Computed values

We ran r2SCAN ΔSCF on an In atom (neighbours O at 2.11, 2.13, 2.19, 2.41 and 2.41 Å; H at 1.92 Å; nearest metal Ga at 2.97 Å; 1.92 Å from the defect) at an O vacancy holding two H (charge 0; as two H on metals; the missing O was bonded to 2 In and 2 Zn; nearest metals Zn at 2.1 Å, In at 2.2 Å, Zn at 2.6 Å, In at 3.2 Å and Ga at 3.4 Å) in low-density amorphous InGaZnO₄ (5.24 g/cm³) (remark: not checked against measurements; a learned potential made the glass; includes a lasting rearrangement of the glass) and found that its core-level In 3d binding-energy shift (relative to its element's mean in the defect-free film) is 0.52 eV.